Compound, Space group, Case, Method, Remark, Result
Cl-for-Te substitution in a freestanding monolayer of GaTe, -, -, dielectric-dependent range-separated hybrid r2SCAN, -, lowest-energy charge state for a mid-gap Fermi level 1 e; q_max (stable charge states) 1 e; most negative stable charge state -1 e
vapor-phase conversion of SiH2Cl2 and AlI3 into SiH2ClI and AlClI2 by exchange of ligands, -, -, PBE0-D3(BJ)//ωB97X-D3(BJ), not checked against measurements, singlet TS enthalpy relative to isolated reactants (T = 298 K) 30.7 kJ/mol
rhombohedral BaTiO3, R3m, "Ga on Ba's site, in the growth that favours it most, with chemical potentials relative to the elements of 0 eV for Ga and -3.36 eV for Ba", r2SCAN with HSE06 band edges, not checked against measurements, formation energy at the VBM for charge state +1 -0.64 eV; formation energy at the VBM for charge state 0 2.36 eV; formation energy at the VBM for charge state -1 5.06 eV; formation energy for EF in the middle of the band gap 1.34 eV
tetragonal (P42/nmc) Hf0.5Zr0.5O2 with Ge on 6.25% of the cation sites, -, "clamped to the polar phase's (001) plane at +2% biaxial strain, in its own lowest orientation, one quasi-random Hf15Zr15Ge2O64 cell", r2SCAN+rVV10, "the tetragonal cell is distorted, and is tetragonal only on average", effective coordination number of oxygen 3.0; mean bond length of oxygen atoms 2.096 Å
Ir(111)-(2×2) with 0.25 ML of O in fcc sites, -, "Cl atom (bonded to Al, and to Ir of the surface) of intact adsorbed AlCl3, θ = 0.98 nm⁻²", r2SCAN+rVV10, -, d_Cl-Al 2.26 Å; adsorbate–substrate bond distance d(Cl–Ir) 2.44 Å; height h above the top non-H atom of the adsorbate-free slab 1.2 Å
β-Si3N4(0001) with surface densities of 6.0 nm⁻² for NH2 and 6.0 nm⁻² for NH, -, "band of the Mo-C stretch of C bonded to Mo and O (the higher in wavenumber of 2 such; one mode per cell) at the reacting site after the step Mo(CO)6 → Mo(CO)5* + CO, 1.5 nm² surface cell", r2SCAN+rVV10, the product may have lower forms, mean length of the bonds involved in the stretch 1.975 Å; Cartesian IFC between the bonded atoms in the bond direction 12.7 eV/Å²; assigned motion's contribution to the vibrational band 80 %
amorphous In-Ga-Zn oxide (In:Ga:Zn = 3:1:2), -, "O atom (neighbours Zn at 1.96 Å (which has 4 O), Zn at 1.97 Å (4 O), In at 2.21 Å (6 O), Zn at 2.27 Å (5 O); 2.59 Å from the defect) at interstitial H (charge -1; as H on metal; nearest metals Ga at 1.6 Å, Zn at 2.1 Å, In at 3.1 Å, Zn at 3.2 Å and In at 3.3 Å)", HSE06 ΔSCF on r2SCAN geometries, "not checked against measurements; a learned potential made the glass; usually not the lowest form at this charge; includes a lasting rearrangement of the glass; without the cell's charged background, about 0.2 eV higher per unit of positive charge", O 1s BE shift vs. mean O BE of the defect-free film -0.69 eV
corundum (Al2O3), -, "Nb substitutional on Al (Nb_Al), isotropic average, defect density 1e20 cm-3, -1 charge state, 3 unpaired spins, electron-phonon scattering not included", PBEsol (partly with r2SCAN force constants) + T-matrix and Boltzmann transport, the same calculation in r2SCAN missed its lab check on dopants that give free carriers; leaves out scattering by the defect's spin or reorientation, LTC at 300 K with the defect modelled solely by its mass difference ΔM 29.7 W/m·K
carbon at the Σ13 (320) symmetric tilt boundary about the [001] axis in fcc copper, -, solute concentration per unit boundary area: 1.45 nm⁻², RPBE, the same calculation in r2SCAN missed its lab check, solute segregation energy from its most stable site in bulk Cu to the most favourable segregation site (negative for exothermic segregation) -0.50 eV
"thermal ALD of WSi2 on Si-terminated tetragonal WSi2(112) using WCl6, SiH4 and H2 in sequence", -, "doses: 10 Pa for 2 s then 100 Pa for 10 s then 100 Pa for 10 s, with 5 s purges", a mean-field microkinetic model on optB88-vdW//rev-vdW-DF2 (worse than guessing on published processes), "this model missed its lab check; some by-products' volatility is assumed; saturation is unsure, as dense layers rebuild the surface; no growth of WSi2; that may be false, as this functional puts deposition too far uphill", net Si gain per ALD cycle at a substrate temperature of 200 °C 0.00 atoms/nm²; net W gain per ALD cycle at a substrate temperature of 200 °C 0.00 atoms/nm²
α-Ga2O3, -, B substitutional on O (B_O), HSE, this charge state isn't settled, "nearest-neighbour distance dNN of B (neighbour: O), charge +5 1.44 Å; displacement of B from the lattice site in charge state +5 2.31 Å; nearest-neighbour distance dNN of B (neighbour: O), charge +3 1.38 Å; displacement of B from the lattice site in charge state +3 2.87 Å; nearest-neighbour distance dNN of B (neighbour: O), charge +1 1.50 Å; displacement of B from the lattice site in charge state +1 2.47 Å"
the gas-phase dissociative ionization e⁻ + SiMe2(vinyl) → SiMe2 + C2H3⁺ + 2 e⁻, -, -, B2GP-PLYP-D3(BJ)//ωB97X-D3(BJ), not checked against measurements, "Eth (thermochemical, 0 K) 11.73 eV"
NiAl, Pm-3m, "in shear on (112) along [-1-11], other stresses relaxed", r²SCAN, -, relative volume change at 21% shear strain 0.8 %; relative volume change at 24.5% shear strain 1.0 %; relative volume change at 28% shear strain 1.2 %; relative volume change at 31.5% shear strain 1.3 %; relative volume change at 35% shear strain 1.5 %; relative volume change at 38.5% shear strain 1.7 %
Si (Fd-3m) doped with 0.781 at.% substitutional Ge (3.9×10²⁰ cm⁻³), -, "neutral dopants in a periodic supercell, undoped r2SCAN lattice parameters, without SOC", r²SCAN, the same calculation in HSE06 missed its lab check, "calculated energy gap change due to doping, between the band edges of host character -0.003 eV"
In–O bond cleavage in In(OH)F(H2O)-OIn(OH)2(H2O) (a cluster model of In2O3) by F⁻ in aqueous solution, -, "plus 3 explicit H2O, etchant conc. 1 M, route beginning with attachment of the incoming group to the metal", ωB97M-V/C-PCM//B3LYP-D4, "this method missed its lab check; the change with temperature is unreliable; rough, as its top isn't a saddle; the metal has fewer neighbors than in many solids, so may react far more easily than its film; the metal may hold too few waters; ωB97M-V's barriers on metals are below measured ones; forms with a further bridge, which can be much lower, were left out", log10 of the pseudo-first-order Eyring rate constant per bond in s⁻¹ at 80 °C and 1 mol/L etchant 5.8
the gas-phase reaction Mg(OEt)2 → Mg(OH)(OEt) + C2H4, -, -, ωB97M-V//PBE0-D3(BJ), not checked against measurements, "heat of reaction at 298 K (ΔH, negative if exothermic) 51.6 kJ/mol; reaction Gibbs energy, ΔrG, at T = 298 K and p = 1 bar 3 kJ/mol; reaction Gibbs energy, ΔrG, at T = 500 K and p = 1 bar -33 kJ/mol; reaction Gibbs energy, ΔrG, at T = 700 K and p = 1 bar -69 kJ/mol"
4H polytype of SiC (P6₃mc) with phosphorus substituted for 2.08% of its carbon atoms (1.0×10²¹ dopants per cm³), -, "charge-neutral periodic doping, hexagonal site bonded to 4 silicon atoms, cell fixed to the undoped r2SCAN lattice, dopant site symmetry 3m, no spin-orbit interaction", TASK on r2SCAN geometries, "not checked against measurements; another form is close in energy, and other methods may prefer it", dopant-induced shift of the lowest CBM sublevel -0.309 eV; unfolding weight of the lowest-energy CBM sublevel 29 %; dopant-induced shift of the second-lowest CBM sublevel -0.047 eV; spectral weight of the second-lowest sublevel of the split CBM 66 %
"Be–O pair (neutral atoms, isolated)", -, "energies in the center-of-mass system, collision at zero impact parameter, lowest state found", scalar-relativistic ωB97M-V, not checked against measurements, closest-approach distance at 1 eV 0.989 Å; closest-approach distance at 3 eV 0.952 Å; closest-approach distance at 10 eV 0.863 Å; closest-approach distance at 30 eV 0.726 Å; closest-approach distance at 100 eV 0.500 Å; closest-approach distance at 300 eV 0.317 Å
interstitial H defect in the near-interface region of an Al2O3/4H-SiC(0001) stack, -, "5.2 Å into the 4H-SiC from interface 1, the Si face, (0001), of 4H-SiC against Al2O3, bonded to 1 C + 1 Si at charge +1, bonded to 4 Si at charge -1", r²SCAN, one site in one model; shallow levels aren't counted, thermodynamically stable charge state with EF at the 4H-SiC valence band maximum 1 e; stable charge q for a Fermi energy at the 4H-SiC conduction-band edge -1 e
SnO2 (P42/mnm) doped on the O site at an atomic ratio S/(S+O) of 2.08% (1.1×10²¹ cm⁻³), -, "periodic array of neutral dopants, at the undoped r2SCAN lattice, site symmetry m, no spin-orbit coupling", LAK on r2SCAN geometries, "not checked against measurements; another form is close in energy, and other methods may prefer it; the valence band edge is ill-defined", doping shift ΔEv of the lowest-energy component of the split VB edge -0.117 eV; spectral weight (SW) of the lowest of the levels split from the top of the valence band 71 %; shift caused by doping in the second lowest of the levels split from the top of the valence band 0.313 eV; spectral weight of the second-lowest sublevel of the split valence band edge 22 %
8-formula-unit CaTiO3 perovskite supercell with 1 Sc substituted for Ti and 1 F for O, -, "most favorable arrangement found, cell and ions relaxed, space group P1, referred to pseudo-cubic axes a ≤ b ≤ c", PBEsol on r2SCAN+rVV10 geometries, not checked against measurements, mean F Born charge Z* parallel to a -1.30 e; mean fluorine dynamical effective charge along the b axis -1.35 e; average Born effective charge of F along the c axis -2.30 e
amorphous phase of InGaZnO4 (3 K/ps quench), -, "O atom (bonded to 3 In and 1 Ga; 3.06 Å from the defect) at an O vacancy (charge +2; the missing O was bonded to 2 In and 1 Zn; nearest metals In at 2.2 Å, Zn at 2.5 Å, Ga at 2.9 Å, In at 3.4 Å and Zn at 3.5 Å)", r²SCAN, such values missed their lab check; a learned potential made the glass, ¹⁷O C_Q 2.10 MHz; electric field gradient asymmetry parameter 0.85
bare W(110), -, "C atom (in CO; bonded to O, and to 3 W of the surface) of the adsorbed product of the step Ru(dmbd)(CO)3 → Ru(dmbd)(CO)2* + CO* (dmbd = 2,3-dimethylbutadiene), coverage 0.88 per nm²", r2SCAN ΔSCF on r2SCAN+rVV10 geometries, "its lab check passed, but had no case like this; the product may have lower forms", "C 1s binding energy (referenced to the Fermi level, calibrated to one measured line) 284.75 eV"
F⁻-induced Si–H bond scission in the SiGe model cluster SiH(GeH3)2–H in water, -, "with 3 extra explicit water molecules and 1 M etchant, via an associative route", ωB97M-V/SMD//B3LYP-D4, this method missed its lab check, "electronic complexation energy (reactant complex minus separated reactants) -21.9 kJ/mol; electronic energy of the first transition state (Si-F bond formation) relative to the separated reactants -9.2 kJ/mol; E_elec rel. to isolated reactants (INT, adduct) -15.7 kJ/mol; electronic energy of the second transition state (Si–H bond breaking with hydrogen transfer) with respect to the isolated reactants 67.5 kJ/mol; ΔE_elec of the product complex vs. separated reactants -58.9 kJ/mol"
the gas-phase reaction Sr(hfac)2 → Sr(hfac) + hfac, -, hfac: hexafluoroacetylacetonato, a collision-limit estimate on ωB97M-V//PBE0-D3(BJ), not checked against measurements, log10 of an upper bound on the high-pressure rate constant in s⁻¹ at 200 °C -37.2; log10 of an upper bound on the high-pressure rate constant in s⁻¹ at 300 °C -27.0; log10 of an upper bound on the high-pressure rate constant in s⁻¹ at 400 °C -19.8
the reaction CH3CH2OH* + Cl* → CH3CH2O* + HCl* on Rh(111) precovered with 6.0 Cl per nm², -, 1.01 nm² cell, harmonic transition-state theory on rev-vdW-DF2, this method missed its lab check on clean surfaces' barriers, "common logarithm of the rate constant of the forward reaction in s⁻¹ per site, at 200 °C and unit coverages -4.1; common logarithm of the rate constant of the forward reaction in s⁻¹ per site, at 300 °C and unit coverages -1.3; common logarithm of the rate constant of the forward reaction in s⁻¹ per site, at 400 °C and unit coverages 0.6; 300 °C reverse rate constant per site at unit coverages, log10(k/s⁻¹) 6.8"
monoclinic (P21/c) HfO2 with Y on 6.25% of the cation sites and compensating vacancies on 1.56% of the O sites, -, "clamped to the polar phase's (001) plane at -1% biaxial strain, in its own lowest orientation, one quasi-random Hf30Y2O63 cell", HSE06 on r2SCAN+rVV10 geometries, not checked against measurements, calculated band gap (counting any defect levels) 5.2 eV
H-covered Si(100)-p(2×1) with all dimers doubly occupied (one H per dimer Si), -, "O atom (in C3H7O; bonded to C, and to Si of the surface) of reacted acetone (turned into C3H7O (with H from the slab, on Si)), θ = 0.85 nm⁻²", r2SCAN ΔSCF on r2SCAN+rVV10 geometries, not checked against measurements; other products may be lower, core-level O 1s binding-energy shift (relative to O bonded to C in gaseous acetone) -1.70 eV; initial-state part of the O 1s shift (relative to O bonded to C in gaseous acetone) 0.63 eV; final-state (screening) part of the O 1s shift (relative to O bonded to C in gaseous acetone) -2.33 eV
[Fe(C4H4O6)(H2O)3] in water, -, "octahedral, quintet, ligand bound by 1 alcohol OH and 2 carboxyl O, protonated at alcohol O and coordinated alcohol O; ligand, in any protonation state: L-tartrate", B3LYP-D4/C-PCM with no outer waters, -, highest harmonic vibrational frequency 3832 1/cm
SiI2 adsorbed on the Co/Si-terminated CoSi2(110) surface, -, -, optB88-vdW//rev-vdW-DF2, the same calculation in rev-vdW-DF2 missed its lab check; an adsorbate has partly split, "binding energy to the surface (negative if bound) -2.58 eV; formation energy referenced to gas-phase HI, SiH4 and H2 -2.70 eV"
monoclinic HfO2, P21/c, "W on Hf's site, net spin 1 μB at charge +1 and 2 μB at charge 0", HSE06 + one-dimensional multiphonon theory, "other routes probably dominate; such values missed their lab check badly, and real capture can be far faster", "direct multiphonon electron capture cross-section at 300 K, charge state +1 3e-18 cm²; direct multiphonon electron capture cross-section at 150 K, charge state +1 1.8e-18 cm²; direct multiphonon electron capture cross-section at 450 K, charge state +1 7.7e-18 cm²; electron capture coefficient Cn at 300 K by direct multiphonon capture, initial charge state +1 2.8e-11 cm³/s; Eσ for electron capture near 300 K, initial charge state q = +1 0.05 eV"
wurtzite GaN, P63mc, "Ge on N's site, net spin 1 μB at charge 0 and 0 μB at charge -1", DD-r2SCAN, such values missed their lab check, "lattice relaxation energy in charge state 0, starting from the relaxed structure of charge state -1 0.53 eV; Huang–Rhys factor in charge state 0, starting from the geometry of charge state -1 12; 1D effective phonon energy ħΩ, charge 0, 0/-1 CCD 37 meV; lattice relaxation energy in charge state -1, starting from the relaxed structure of charge state 0 0.57 eV; Huang–Rhys factor in charge state -1, starting from the geometry of charge state 0 12; 1D effective phonon energy ħΩ, charge -1, 0/-1 CCD 39 meV"